We ran GGA-PBEsol on Ti2CoAl5 (P4/mmm) (under 4.5 GPa) and found that its net spin moment is 0.09 μ_B/atom.
When Sr2CoZnO2Te2 (P3m1) is calculated with r²SCAN, the net spin moment is 0.37 μ_B/atom.
When Cu3Au-type PtNi3 (under biaxial strain of -1% in the (111) plane) is calculated with PBEsol+SOC (remark: doubtful), the net spin moment is 0.53 μ_B/atom. In the lab, unstrained PtNi3 (Cu3Au type, Pm-3m) shows a saturation moment per atom of 0.415 μB (0 K, ordered state).
We ran AM05 on FeCo2InN (P4/mmm) and found that its net spin moment is 0.62 μ_B/atom.
We ran HSE06+D3(BJ) on C12H10CuN12 (P-1) (under biaxial strain of +1.5% in the (001) plane) and found that its net spin moment is 0.03 μ_B/atom.
When Cu5Co7 (P3m1) (on the lattice of Ru5Co7) is calculated with GGA-PBEsol, the net spin moment is 0.99 μ_B/atom.
When CoRhCl6 (R-3) (under 6 GPa) is calculated with HSE, the net spin moment is 0.50 μ_B/atom.
We ran TM on TiMn2In (P4/mmm) (lattice fixed to that of TiMn2Al) (remark: doubtful) and found that its net spin moment is 0.73 μ_B/atom.